We ran PBE on a 2D sheet of CoSb₂S₄ and found that its work function is 4.8 eV.
When a sheet of C (+3% biaxial strain in its plane) is calculated with rVV10 (remark: doubtful), the work function is 4.5 eV.
We ran PBEsol on a sheet of SnSeTe (on the lattice of ZrSeTe) (remark: doubtful) and found that its work function is 5.1 eV.
When a sheet of Cr3S4 (on the lattice of Cr3Se4) is calculated with PBEsol, the work function is 5.5 eV.
When a 2D sheet of FeNi₂Cl₆ is calculated with PBEsol, the work function is 5.5 eV.
We ran PBE on a 2D sheet of ZrSnS₂Se₂ and found that its work function is 5.9 eV.
When a 2D sheet of MoPtSe₂Te₂ is calculated with PBEsol (remark: doubtful), the work function is 4.5 eV.
When a 2D sheet of HfSTe is calculated with LDA (remark: doubtful), the work function is 4.9 eV.
When a 2D sheet of CuCl₂ (+2% biaxial strain in its plane) is calculated with PBE (remark: doubtful), the work function is 6.5 eV.
When a 2D sheet of WSe₂ (+6% uniaxial strain in its plane, at right angles to a shortest lattice vector) is calculated with r2SCAN, the work function is 5.1 eV.
When a 2D sheet of TiSTe (-1% biaxial strain in its plane) is calculated with RPBE (remark: doubtful), the work function is 5.0 eV.
When a 2D sheet of ordered Ta₀.₅Nb₀.₅SSe (-0.8% biaxial strain in its plane) is calculated with PBE, the work function is 4.9 eV.
When a 2D sheet of ordered W₀.₅Mo₀.₅S₀.₂₅Te₁.₇₅ (+2.25% biaxial strain in its plane) is calculated with PBE+D3(BJ) (remark: doubtful), the work function is 4.5 eV.
When a 2D sheet of MoTe₂ (+1.5% biaxial strain in its plane) is calculated with PBE, the work function is 4.6 eV.
When a 2D sheet of ordered HfSe₁.₅Te₀.₅ is calculated with PBE+SOC, the work function is 4.9 eV.
When a sheet of MnZrPTe2 is calculated with PBEsol (remark: doubtful), the work function is 4.6 eV.